DFT results

formula & space group & theory & hole mass (along b) [m_e] & hole mass (along a) [m_e] \\
\hline
BaMnBr6 & C2/c & r²SCAN+U+rVV10 & 1.4 & 1.8 \\